Calculated properties

formula; system; method; remark; result
the aqueous cleavage of the Si-N bond of Si(NH2)F2-NHSiH3 (a cluster model of silicon nitride) by HF with H3O⁺; 3 further explicit waters, etchant at 1 mol/L, its parts already together, associative path; LC-ωPBE-D3(BJ)/SMD//B3LYP-D4; "this method missed its lab check; the change with temperature is unreliable; probably overstates the barrier, as another protonated group would leave first; ωB97M-V's Si-N barriers are far below those from measured etch rates"; log10 of the reaction rate per bond in 1/s from the Eyring equation at 80 °C with the preassociated etchant complex at 1 M 4.9
aqueous-phase Ge–F scission of Ge(OH)3-F by H3PO4; 3 added explicit waters, c(etchant) = 1 mol/L, along the associative path; r²SCAN-D4/SMD//B3LYP-D4; "this method missed its lab check; the change with temperature is unreliable"; "log10 k (Eyring, per bond, k in s⁻¹, 80 °C, 1 M etchant) 7.2; log10 k (Eyring, per bond, k in s⁻¹, 160 °C, 1 M etchant) 6.1"